First-principles data

formula; case; method; remark; isotropic ¹⁷⁷Hf hyperfine coupling a [MHz]; axial ¹⁷⁷Hf hyperfine coupling b (A∥ = a + 2b) [MHz]
baddeleyite-type hafnium(IV) oxide; Hg_Hf defect, charge -3, spin 1/2, about C1 symmetry, nucleus: Hf with 7 O at 2.06 to 2.21 Å, 3.89 Å from the atom with the most spin; PBEsol on HSE06 geometries; "this charge is never the stable one; the isotropic part lacks core polarization"; 7.39; 0.78